First-principles data

Q: What does MACE-MPA-0 (machine-learned potential) give for the (010) surface of SnHfS3 [Pnma] (7.4 Å film)?
A: The surface energy σ is 0.47 J/m2.

Task: estimate the r2SCAN+rVV10 result for the Si2GeSn (11-20) surface [R3m, #160] (hydrogen-terminated film, 8.2 Å thick).
Answer: ionization potential 4.72 eV

Q: What does PET-MAD-S 1.6 (machine-learned potential) give for the CdSnPAs (11-20) surface [R3m, #160] (t_film = 6.4 Å)?
A: The surface energy σ is 0.64 J/m2.

Q: What does r2SCAN meta-GGA give for a two-dimensional crystal of BiSbSeTe2 [R3m, #160] (3L)?
A: The computed smallest direct gap is 0.419 eV.

Q: What does DFT (PBEsol) give for CdAl2 [Immm]?
A: The DOS near E_F (about ±0.2 eV) is 0.406 states/eV per atom, the average v_F is 12.57 10⁵ m/s, the isotropic shear modulus μ (Hill approximation) is 15.25 GPa, the Young's modulus (Voigt–Reuss–Hill average) is 42.67 GPa, the Poisson's ratio (Hill) is 0.399 and the longitudinal sound velocity v_l (polycrystalline) is 4.242 km s⁻¹.

Task: estimate the rev-vdW-DF2 result for a two-dimensional crystal of BN (boron nitride) [P-6m2, #187] (1 ML).
Answer: lowest zone-centre optic mode frequency (negative when imaginary) 804.0 1/cm

Task: estimate the PET-OMAD-S (machine-learned potential) result for a (111) slab of Lu-In compound LuIn3 [Pm-3m, #221] (t_film = 7.8 Å).
Answer: surface energy σ 0.69 J/m2

Task: estimate the DFT (PBE) result for Ti2HfCN2 [Imm2, #44].
Answer: DOS near E_F (about ±0.4 eV) 0.342 states/eV per atom

Q: What does DFT (PBEsol) give for a substitutional Mg impurity at the Al site (next to 3 As and 1 P) in Al2PAs [R3m, #160] (+0.5% (0001) biaxial strain ({111} of the parent cubic lattice), 1 out of 14 replaced)?
A: The ΔE_sub is 1.07 eV.

Q: What does DFT (PBE) give for Co4Al3Ga [Im-3m]?
A: The volume is 11.7 A^3/atom.

Q: What does PET-OMat-S (machine-learned potential) give for a neutral Al vacancy defect (next to 3 As and 1 Sb) in Ga3Al2As2Sb3 [Cm, #8] (30-atom simulation cell, with respect to the elemental phases)?
A: The E_form is 2.95 eV.

Task: estimate the DFT-LDA result for MgCN2 (magnesium cyanamide) [C2/m, #12].
Answer: volume 10.6 A^3/atom

Task: estimate the DFT (PBEsol) result for the Pb2SnSe2Te (010) surface [Imm2, #44] (t_film = 12.4 Å).
Answer: mean nearest-neighbour distance 2.881 Å, vertical distance between the film's topmost and bottommost nuclei 9.876 Å and shortest nearest-neighbor distance 2.746 Å

Q: What does DFT-LDA give for the Nb3CN2 (001) surface [Immm, #71] (t_film = 9.5 Å)?
A: The vacuum work function is 3.83 eV.

Q: What does r2SCAN meta-GGA give for a substitutional Fe impurity at the Ga site (site 1 of 2) in Ga2AlAs3 (gallium aluminum arsenide) [P3m1, #156] (1 out of 8)?
A: The a is 4.013 Å, the unit cell dimension c is 9.801 Å, the average distance from the impurity site to the 4 nearest atoms is 2.432 Å and the atomic volume change ΔΩ/Ω_0 is -0.057 %.

Task: estimate the r2SCAN meta-GGA result for a substitutional N impurity at the O site in CsOs2O6 (cesium osmium oxide) [I41/amd, #141] (1 out of 24).
Answer: ΔE_sub 2.22 eV